DFT results

* CrSi3 [Fmmm]: r2SCAN magnetization M 0.0 Bohr magnetons per atom
* InTi3N5 [P2/m]: r2SCAN magnetization M 0.0 Bohr magnetons per atom
* LaY2H6 [P4/mmm]: r2SCAN magnetization M 0.0 Bohr magnetons per atom
* Hf3V8Mn [P-4m2]: PBEsol magnetization M 0.0 Bohr magnetons per atom
* Cr8FeSi3 [P42/mmc]: r2SCAN magnetization M 0.2 Bohr magnetons per atom
* Cu3O6Sc [P-3m1]: r2SCAN magnetization M 0.0 Bohr magnetons per atom
* LuVBi2 [I4mm]: r2SCAN+rVV10 magnetization M 0.0 Bohr magnetons per atom
* N5PrWZn3 [Ima2]: r2SCAN (remark: 4f moments left out) magnetization M 0.0 Bohr magnetons per atom